Computed values

We ran transition-state theory on ωB97M-V//r2SCAN+rVV10 on the reaction O-H* + AlH3(NMe3) → O-AlH2(NMe3)* + H2 (AlH3(NMe3) = trihydrido(trimethylamine)aluminium) at a full inhibitor layer of (dimethylamino)trimethylsilane (bound by SiMe3(NMe2) + H* → SiC3H9* + C2H7N; 2.8 per nm²) on amorphous SiO₂ with 4.1×10¹⁴ OH/cm² (1.45 nm² periodic slab, gas held at 10 Pa) (remark: not checked against measurements; one patch of a glass that a learned potential made; the slab has a lower form; with estimated vibrations) and found that its log10 of the rate constant of the reaction from the adsorbed state in s⁻¹ (250 °C) is 0.2.